r2SCAN run on barium gold indium germanide (Ba2Au3InGe4) (P-4m2) finished: reflectance (450 nm) = 49 %, reflectance (550 nm) = 52 %, reflectance (633 nm) = 52 %, reflectance (650 nm) = 52 %